First-principles data

hybrid DFT (HSE06) gives amorphous Si92Ti8 oxide (remark: a learned potential made the glass) a calculated energy gap including band tails of 5.175 eV. r²SCAN+rVV10 predicts that melt-quenched amorphous Ti–Y–O (29.9 at.% Ti, 4.1 at.% Y and 66 at.% O) (remark: a learned potential made the glass) has a cv (harmonic, 100 K) of 0.231 J g⁻¹ K⁻¹, a cv (harmonic, 150 K) of 0.376 J g⁻¹ K⁻¹, a cv (harmonic, 200 K) of 0.492 J g⁻¹ K⁻¹, a cv (harmonic, 250 K) of 0.578 J g⁻¹ K⁻¹, a cv (harmonic, 300 K) of 0.642 J g⁻¹ K⁻¹ and a cv (harmonic, 400 K) of 0.724 J g⁻¹ K⁻¹. r²SCAN+rVV10 predicts that amorphous Si90Al10 oxynitride with 20% N (remark: a learned potential made the glass) has an electronic dielectric constant εel of 2.61 and a static dielectric constant κ of 5.29. r²SCAN with HSE06's shift predicts that melt-quenched amorphous Si–Y–B–O (24.6 at.% Si, 5.6 at.% Y, 4.9 at.% B and 64.9 at.% O) (remark: a learned potential made the glass) has a calculated optical gap E_opt from Tauc extrapolation of 7.021 eV and an index of refraction at 633 nm of 1.542. DFT (r2SCAN) gives melt-quenched amorphous GeTeSe (atomic ratio Ge:Te:Se = 40:38:22) (remark: a learned potential made the glass) a dielectric constant κ (static) of 20.114. DFT (r2SCAN) gives melt-quenched amorphous ZrTaSiN (atomic ratio Zr:Ta:Si:N = 50:10:5:35) (remark: a learned potential made the glass; this method failed its lab check) a total thermal conductivity k (100 K) of 1.26 W/mK, a total thermal conductivity k (150 K) of 1.77 W/mK, a total thermal conductivity k (200 K) of 2.25 W/mK, a total thermal conductivity k (250 K) of 2.73 W/mK, a total thermal conductivity k (400 K) of 4.18 W/mK and a total thermal conductivity k (500 K) of 5.17 W/mK. r²SCAN+rVV10 gives melt-quenched amorphous Hf–Ta–Ba–O (18.2 at.% Hf, 11.1 at.% Ta, 3.3 at.% Ba and 67.4 at.% O) (remark: a learned potential made the glass; this method failed its lab check; its conductivities tend to be low) an Allen-Feldman thermal conductivity at 300 K of 0.728 W/mK and an α(300 K) of 0.308 mm²/s. r²SCAN+rVV10 predicts that amorphous Ta54Si25Zr21 oxide (remark: a learned potential made the glass) has a mean Born effective charge (BEC) on oxygen atoms of -2.28 e, a mean Born effective charge (BEC) on silicon atoms of 3.85 e, a mean Born effective charge (BEC) on tantalum atoms of 5.82 e and a mean Born effective charge (BEC) on zirconium atoms of 5.19 e.